With r2SCAN ΔSCF on r2SCAN+rVV10 geometries, we obtain for a surface Zr atom (bonded to 6 O, and to N of the adsorbate; 1.5 Å below the adsorbate-free surface's top heavy atom) beside intact adsorbed HNMe2 on hydroxylated monoclinic ZrO2(-111), with 4.5 bridging OH per nm² (coverage 0.75 per nm²) (remark: its lab check passed, but had no case like this; its calibration, in a metal, may not carry over; less sure for a transition metal in a compound) a Zr 3d5/2 core-level binding energy (CLBE, from the surface's pre-adsorption vacuum level, aligned to one measured peak) of 185.84 eV.